Simulation summary

CuAlO2 with 50% CuGaO2, doped with 10^20.14 cm⁻³ Mg, grown at 900 °C with anion share 0.7 and copper share 1 and 10^−2 bar of hydrogen, annealed at 600 °C by r2SCAN (remark: hydrogen from H2 or its compound with the anion, whichever gives it the lower chemical potential; in holes, at the solubility limit) => log10 of the maximum achievable doping in cm⁻³ 20.99
niobium-doped WS₂ with a dopant concentration of 10^19.6 cm⁻³, grown at 1050 °C and anion share 0.6 by r2SCAN (remark: in holes, at the solubility limit) => log10 of the maximum achievable doping in cm⁻³ 20.72